At the r²SCAN+rVV10//rev-vdW-DF2 level, the reaction Ru(CH2CHCH2)* + H* → Ru* + CH3CHCH2* on Ru(0001) (remark: this method puts whole depositions too far uphill) shows a reaction energy at infinite separation of the adsorbed species of 0.31 eV.